Simulation summary

Formula  Space group  Case  Method  Remark  Result
Sr3CuIrO6  C2/c  (11-1) surface, ending in Sr over Sr and 2 O  r²SCAN  -  surface formation energy 1.03 J m⁻²
orthorhombic V$_2$Nb$_4$Si$_5$  Ibam  (110) facet, outermost layer Si, subsurface Si and Si  r²SCAN  -  isotropic surface stress f (tensile positive) 2.8 N/m
hematite (diiron trioxide)  -  -  r2SCAN+U  -  distance between the nearest iron and oxygen atoms 1.95 Å
tetragonal copper zinc tin sulphide (Cu$_2$ZnSnS$_4$)  I-42m  Zn antisite on the Cu site (ZnCu), in the growth that favours it most  r2SCAN with HSE06 band edges  -  defect formation energy ΔH$_D$,q (q = +1, E$_F$ = E$_V$) -0.18 eV; defect formation energy ΔH$_D$,q (q = 0, E$_F$ = E$_V$) 0.96 eV
orthorhombic C$_5$H$_5$AgClN$_3$O$_3$  P2$_1$2$_1$2  N vacancy defect (VN), site 4c at 0.07 0.65 0.17, in equilibrium with the phases into which the crystal would decompose  r2SCAN+rVV10 with HSE06 band edges  -  formation energy with the Fermi level at midgap 1.88 eV
hexagonal tellurium (Te)  P6$_3$mc  -  r2SCAN+rVV10  -  electron affinity (EA) of a single layer 4.37 eV; layer thickness between outermost atomic planes 3.62 Å; monolayer strain on release from the crystal -0.2 %; basal spacing of the crystal 6.60 Å; shortest interlayer contact distance d$_{min}$ 3.80 Å
monoclinic Sn$_4$Ni$_3$  C2/m  dilute Sc solute  r²SCAN  it replaces Sn; with a chemical potential of 0.0 eV for the replaced atom  solution energy relative to the elemental solute -1.08 eV
orthorhombic gadolinium disilicate (Gd$_2$Si$_2$O$_7$)  Pnma  neutral Si vacancy defect (VSi), site 4c at 0.18 0.25 0.62, Si-rich  r²SCAN  -  defect formation energy 12.56 eV